Simulation summary

Calculations on gaseous ZrMeCl2 (name: dichloro(methyl)zirconium) with B2GP-PLYP-D3(BJ)//ωB97X-D3(BJ) (remark: not checked against measurements) yield a VIE of 7.62 eV, an IP_ad of 7.28 eV and a vertical first electron affinity of 1.00 eV.
With PBE0-D3(BJ)//ωB97X-D3(BJ), we obtain for gaseous SnHEt3 (name: triethylhydridotin) (remark: not checked against measurements) a VIE of 8.79 eV and an IP_ad of 8.03 eV.
With ωB97M-V//ωB97X-D3(BJ), we obtain for gaseous CHF2CF2CHF2 (name: 1,1,2,2,3,3-hexafluoropropane) (remark: probably too low, as the hole spreads too widely) a VIE of 12.53 eV.
With r2SCAN-D4//ωB97X-D3(BJ), we obtain for gaseous ZnMe(nPr) (name: methyl(propyl)zinc) (remark: this method's mean absolute error is over its lab check's limit) a VIE of 8.60 eV.
With ωB97M-V//ωB97X-D3(BJ), we obtain for gaseous AlMeBr (name: bromo(methyl)aluminium) (remark: not checked against measurements) a VIE of 7.63 eV, a vertical first electron affinity of 1.26 eV, an EA_adiab of 1.71 eV and a first VDE of the corresponding monoanion of 2.06 eV.
Calculations on gaseous ZrCl3(dmp) (name: trichloro(3-dimethylaminopropyl)zirconium) with r2SCAN-D4//ωB97X-D3(BJ) (remark: not checked against measurements) yield a VIE of 8.79 eV, an IP_ad of 7.68 eV, a vertical first electron affinity of 0.37 eV, an EA_adiab of 0.75 eV and a first VDE of the corresponding monoanion of 1.08 eV.
With PBE0-D3(BJ)//ωB97X-D3(BJ), we obtain for gaseous GeMe2F (name: fluorodimethylgermanium) (remark: not checked against measurements) a VIE of 8.16 eV, an IP_ad of 7.02 eV, a vertical first electron affinity of 0.94 eV, an EA_adiab of 1.63 eV and a first VDE of the corresponding monoanion of 2.15 eV.
Calculations on gaseous Si(vinyl)F2 (name: difluoro(vinyl)silicon) with ωB97M-V//ωB97X-D3(BJ) (remark: not checked against measurements) yield a VIE of 8.61 eV, an IP_ad of 7.32 eV, a vertical first electron affinity of 1.13 eV, an EA_adiab of 1.89 eV and a first VDE of the corresponding monoanion of 2.49 eV.
With CCSD(T)//ωB97X-D3(BJ), we obtain for gaseous SiCl2(CO) (name: carbonyldichlorosilicon) (remark: not checked against measurements) a VIE of 9.65 eV, an IP_ad of 8.73 eV, a vertical first electron affinity of 0.38 eV, an EA_adiab of 1.30 eV and a first VDE of the corresponding monoanion of 1.87 eV.
With ωB97M-V//ωB97X-D3(BJ), we obtain for gaseous mmp (name: 1-methoxy-2-methyl-2-propoxyl radical) (remark: not checked against measurements) a VIE of 9.20 eV, an IE_ad (rearranged cation structure) of 5.46 eV, a vertical first electron affinity of 1.75 eV and a first VDE of the corresponding monoanion of 2.07 eV.
With CCSD(T)//ωB97X-D3(BJ), we obtain for gaseous HfCpH (name: (cyclopentadienyl)hydridohafnium) (remark: not checked against measurements; a ground state's spin is unsure; a structure keeps a stray imaginary mode) a VIE of 6.56 eV, an IP_ad of 6.24 eV, a vertical first electron affinity of 0.47 eV and an EA_adiab of 0.51 eV.
With ωB97M-V//ωB97X-D3(BJ), we obtain for gaseous HfMe2 (name: dimethylhafnium) (remark: not checked against measurements; the spin-orbit correction may lower a closed shell slightly too much) a VIE of 6.67 eV, an IP_ad of 6.45 eV, a vertical first electron affinity of 0.25 eV and an EA_adiab of 0.32 eV.